Simulation summary

amorphous InGaZnO<sub>4</sub>, O atom (neighbours Ga at 1.85 Å (which has 4 O), Zn at 1.96 Å (4 O), Zn at 2.03 Å (4 O), In at 2.35 Å (6 O)), defect-free, quenched sample 3, 1 eV broadening, energy scale calibrated to ZnO's measured peak / r2SCAN with half a core hole (remark: not checked against measurements; a learned potential made the glass) / X-ray absorption cross-section σ at O K-edge peak 1 of 3: 0.95 Mb / oxygen K-edge photoabsorption cross section at peak 2 of 3: 1.33 Mb / maximum cross-section of the 3rd of 3 peaks in the O K-edge absorption spectrum: 0.39 Mb